Calculations on the Mg-Zr-Ir-Al compound MgZrIrAl in F-43m with LDA (VWN) yield a calculated bandgap energy of 0.91 eV. With DFT-HSE06, we obtain for the (11-20) surface plane of calcium bismuth oxide CaBi2O6 in P-31m (11.1 Å thick) a calculated bandgap energy of 2.37 eV. With DFT-r2SCAN, we obtain for the nickel tin antimonide Ni3Sn2Sb in Cmcm a calculated bandgap energy of 0.00 eV. Calculations on a (11-20) film of LaTaSi3 (about 9 Å thick (on the ordered crystal's own axes), with Ga for the outermost Si) with DFT-HSE06 yield a calculated bandgap energy of 0.00 eV.